Computed values

HfSnMoS6, sheet / GGA-PBE / IP 5.71 eV
(112̄0)-oriented rhombohedral GaAl₃O₆ surface (R3̄), slab thickness = 9.7 Å / PBE0@PBE / IP 9.11 eV